[DFT-LDA] Al5P2AsSb2 [I-4m2]: electron effective mass = 0.31 m_e
[r2SCAN meta-GGA] BaLaNO [R3m]: hole effective mass (harmonic mean over directions) = 1.130 m_e
[DFT-LDA] Ag2AuSn [C2/m]: density of electronic states g(E) within roughly 0.4 eV on either side of the Fermi level = 0.310 states/eV per atom
[r2SCAN meta-GGA] ordered Cd0.2Hg0.2Zn0.6Te [R3m] (remark: doubtful: the k-mesh, or the interpolation on it, may be too coarse): κL,c(300 K) = 1.349 W/m-K
[DFT (PBEsol)] ordered K0.5Rb1.5PtH2 [P-4m2]: enthalpy of formation = -0.27 eV per atom
[DFT (PBEsol)] Ca4Po3Te [Pm-3m], biaxially strained by +1.2% in the (001) plane (remark: without LO-TO splitting): maximum zone-center phonon frequency (no LO-TO splitting) = 166 1/cm
[r2SCAN meta-GGA] Al8P5Sb3 [Pm], +2.25% biaxial strain in the (010) plane: atomic volume = 24.3 Å³/atom
[r²SCAN+SOC] CrTa3 [P4/mmm], biaxially strained by +2% in the (100) plane: calculated band-gap energy = 0.00 eV